r2SCAN run on Ga2Ru2Sc (P4/mbm) finished: Ru quadrupolar coupling magnitude = 65.1 MHz, highest Ru NQR frequency = 19.5 MHz, EFG Vzz (Ga) = 2.91 ×10²¹ V/m², EFG asymmetry (Ga) = 0.97, Ga quadrupolar coupling magnitude = 12.1 MHz, highest Ga NQR frequency = 6.91 MHz
r2SCAN+rVV10 run on Rb2CoPt2Se4 (C2/m) finished: TCW = -21 K